DFT results

Compound & Symmetry & System & Theory & W$_{ad}$ on Ni(111) (r²SCAN+rVV10) [J m-2] & Wetting ratio W$_{ad}$/2γ with Ni(111) (r²SCAN+rVV10) & r2SCAN+rVV10 interfacial energy with Ni(111) [J m-2] \\
\hline
GaAl$_{5}$O$_{9}$ & No. 147 & partner: Ni(111) & r2SCAN+rVV10 & 1.62 & 0.33 & 2.48 \\